Simulation summary

Q: What does RPBE on r2SCAN geometries give for the recoil ejection of I from the surface of Si(111), with one H on each top Si atom, then modified (H replaced by I: 7.8 per nm²) (kick along the outward normal to the I atom, which has 1 I-Si bond to the surface and is outermost, 1.15 nm² cell at 0 K) (remark: the same calculation in r2SCAN missed its lab check on differences between elements' cohesive energies)?
A: The rigid dissociation energy for loss of neutral I (no atoms relaxed) is 1.81 eV.

Task: estimate the r2SCAN result for the recoil ejection of Hf from the surface of rearranged form of bare monoclinic HfO2(001), then modified (O replaced by S: 8.5 per nm²) (kick along the outward normal to the Hf atom, which has 2 Hf-O and 4 Hf-S bonds to the surface and lies 1.38 Å below the highest atom, 1.06 nm² cell at 0 K) (remark: not checked against measurements).
Answer: rigid dissociation energy for loss of neutral Hf (no atoms relaxed) 18.02 eV

Task: estimate the r2SCAN result for the recoil ejection of N from the surface of (100)-oriented molybdenum with 2.5 × 10¹⁴ nitrogen atoms/cm² added to its bare surface (N knocked outward at 0° to the surface normal, no atom higher, 5 N-Mo bonds to the substrate, 0.79 nm² supercell at 0 K) (remark: this method missed its lab check on differences between elements' cohesive energies; r2SCAN probably overstates the slab's magnetism).
Answer: rigid dissociation energy for loss of neutral N (no atoms relaxed) 7.66 eV

Task: estimate the HSE06 on r2SCAN geometries result for the recoil ejection of Si(OH)2 from the surface of initially bare α-quartz SiO2(0001), closed by siloxane bridges, then modified (added HF: 4.9 per nm²) (kick along the outward normal to the group Si(OH)2 as a whole, which has 2 Si-O bonds to the surface and whose Si lies 1.32 Å below the highest atom, 1.44 nm² cell at 0 K) (remark: not checked against measurements).
Answer: unrelaxed binding energy of Si(OH)₂ (cost of removal as a neutral unit, all atoms fixed) 11.23 eV

Q: What does r2SCAN+rVV10 on r2SCAN geometries give for the recoil ejection of GeHSiCl3 from the surface of Si0.5Ge0.5(100)-(2×1), with one H on each dimer atom, then modified (added HCl: 3.3 per nm²) (kick along the outward normal to the group GeHSiCl3 as a whole, which has 1 Ge-Ge and 1 Ge-Si bonds to the surface and whose Ge lies 3.46 Å below the highest atom, 1.22 nm² cell at 0 K) (remark: not checked against measurements)?
A: The unrelaxed binding energy of GeHSiCl₃ (cost of removal as a neutral unit, all atoms fixed) is 4.80 eV.